DFT results

Within MACE-MPA-0 (machine-learned potential), trigonal Pb3Hf2SnO9 (P3m1, trigonal) is found to have a bulk elastic modulus of 130 GPa.

Within PBE+U, orthorhombic CsV3F10 (Pmma, orthorhombic) is found to have a net spin moment of 0.0 Bohr magnetons per atom.

trigonal Ru2PtNi (P3m1, trigonal) (-0.5% equibiaxial strain in (0001)) was studied in r2SCAN, where its (0001) out-of-plane strain equals 0.416 %.

tetragonal InGa2Sb3 (I-4m2, tetragonal) (-1.2% equibiaxial strain in (100)) was studied in r2SCAN, where its volume per atom equals 30 Å^3/atom.